{"compound": "self-trapped holes (a peroxide at charge +2) in amorphous Ga-Zn oxide (Ga:Zn = 2:1)", "method": "HSE06 (relaxed in HSE06)", "remark": "a learned potential made the glass; not checked against measurements, and a related check on crystals missed", "standard deviation among valence-band-edge sites of the +2/0 charge-state transition level [eV]": 0.16, "standard deviation among valence-band-edge sites of the +2/+1 charge-state transition level [eV]": 0.28, "standard deviation among valence-band-edge sites of the +1/0 charge-state transition level [eV]": 0.20, "σ[ε(+2/0) − Ev] across sites at the VBM [eV]": 0.22, "σ[ε(+2/+1) − Ev] across sites at the VBM [eV]": 0.40, "σ[ε(+1/0) − Ev] across sites at the VBM [eV]": 0.07}
{"compound": "self-trapped holes (a peroxide at charge +2) in amorphous In-Ga-Zn oxide (In:Ga:Zn = 1:1:2)", "method": "HSE06 (relaxed in HSE06)", "remark": "a learned potential made the glass; not checked against measurements, and a related check on crystals missed", "standard deviation among valence-band-edge sites of the +1/0 charge-state transition level [eV]": 0.15, "σ[ε(+2/0) − Ev] across sites at the VBM [eV]": 0.13, "σ[ε(+1/0) − Ev] across sites at the VBM [eV]": 0.15}